Compound & Space group & Case & Functional & Remark & Result \\
\hline
2H-AlN & - & C–Ca defect pair (C_N–Ca_Al), ground-state configuration in each charge state & DD-r2SCAN & its two charges lie on unlike sites or axes; not checked against measurements & transition level ε(1-/0) measured from the VBM 1.82 eV; pressure coefficient of ε(0/-1) − E_V 7 meV/GPa; pressure coefficient of the depth of the (0/-1) charge transition level below the conduction band edge 37 meV/GPa \\
ordered Mg0.5Zn0.5Se & P-4m2 & interstitial Co atom (Co_i), atomically ordered alloy & HSE06 & a lower state may be missing; less sure for a partly filled d or f shell; the host's gap may be too narrow; this method missed its lab check & transition level ε(1+/2+) measured from the VBM 1.03 eV; transition level ε(1+/2+) measured down from the CBM 1.91 eV \\
4H-SiC & P63mc & C on Si's site next to Mg on Si's site, on the hexagonal site of Si and the quasi-cubic site of Si, net spin 3 μB at charge +1 and 2 μB at charge 0 & DD-r2SCAN & the spin is unsure & transition level ε(0/1+) measured from the VBM 0.45 eV; transition level ε(0/1+) measured down from the CBM 3.05 eV \\
luzonite Ga0.75Al0.25As & P-43m & Ru substitutional on Al (Ru_Al), atomically ordered alloy & r2SCAN with HSE06 band edges & less sure for a partly filled d or f shell & transition level ε(0/1+) measured from the VBM 0.83 eV; transition level ε(0/1+) measured down from the CBM 0.84 eV; transition level ε(1-/0) measured from the VBM 1.24 eV; transition level ε(1-/0) measured down from the CBM 0.43 eV \\